{"compound": "tetragonal Mg₉In₂Sn", "space_group": "P4/mmm, tetragonal", "system": "Inᵢ⁰, 24-atom cell, from the pure elements", "method": "HSE06", "remark": "doubtful: it includes the strain energy of another functional's geometry", "ΔEf [eV]": 2.5}
{"compound": "TaNbZn6", "space_group": "P4/mmm", "method": "r²SCAN+rVV10", "volume per atom [Å^3/atom]": 15}